DFT results

[rev-vdW-DF2] CrMoP2 (P-6m2), P-6m2 order with 19% unlike pairs (remark: doubtful: it includes the strain energy of another functional's geometry): energy relative to the P-6m2 ordering with 12% unlike pairs = -0.483 meV atom⁻¹